Computed values

gaseous WSF4⁺, doublet, cation of: tetrafluorosulfidotungsten | ωB97X-D3(BJ) | least positive Hirshfeld spin population of any fluorine atom: -0.01 | maximum Hirshfeld net spin (α − β) at any one fluorine centre: 0.05
gaseous [(TaF5)2]⁻, doublet, anion of: tantalum pentafluoride dimer | ωB97X-D3(BJ) | least positive Hirshfeld spin population of any fluorine atom: 0.00 | maximum Hirshfeld net spin (α − β) at any one fluorine centre: 0.07